Computed values

Calculations on the band of the O-H stretch of OH bonded to Zr (the 2nd highest in wavenumber of 3 such; one mode per cell) at the reacting site before the step Zr-O-H* + Hf(NMe2)4 → Zr-O-Hf(NMe2)3* + HNMe2 (earlier: ZrCl4 binds at O-H and loses Cl as HCl, then H2O replaces the grafted group's Cl with OH, releasing HCl (three times)) on α-cristobalite SiO2(101) with 4.9 single silanols per nm² (1.6 nm² cell) with r²SCAN+rVV10 (remark: not checked against measurements) yield an IR intensity per cell from the dynamic dipole normal to the surface of 0.3 km/mol.